NaMnF4 (space group P-1) by DFT (PBE) -> net magnetization 0.67 μB per atom
CsAg2F5 (space group I4_1md) by r2SCAN meta-GGA -> calculated electronic band gap 0.50 eV
Cs2Mn3Se4 (space group Ibam) by r2SCAN meta-GGA -> calculated minimum direct energy gap 2.37 eV
Gd2Cu9Al8 (space group R-3m) by r2SCAN meta-GGA -> maximum local magnetic moment 7.14 μB, volume magnetization μ_0M 0.00 T, Fermi-level spin polarization magnitude 0.0 %, magnetic energy difference ΔE = E_other − E_FM (lowest-energy other order) -5 meV per magnetic atom